First-principles data

With r²SCAN+rVV10, we obtain for ZrCl4 adsorbate on the (010) face of fluorinated β-Ga2O3, 2.9 terminal F/nm² and 8.7 bridging F/nm² (molecular adsorbate, areal density 0.73 nm⁻²) (remark: the surface is metastable, as it has a lower form; a bond of the surface opens) a shortest bond from adsorbate Cl to surface Ga of 2.22 Å, a shortest bond from adsorbate Zr to surface F of 2.18 Å, a shortest bond from adsorbate Zr to surface O of 2.31 Å and a largest change in Zr-Cl bond length on adsorption of 0.371 Å.